{"compound": "LaCoSi3", "space_group": "I4mm", "system": "(100) surface, 8.3 Å film", "method": "DFT-LDA", "work function [eV]": 4.09}